Calculated properties

According to DFT-r2SCAN, NaBa3NbO6 [R-3c] has a compression modulus of 92 GPa.
According to r2SCAN+rVV10, V5Ge3 [I4/mcm] has a compression modulus of 149 GPa.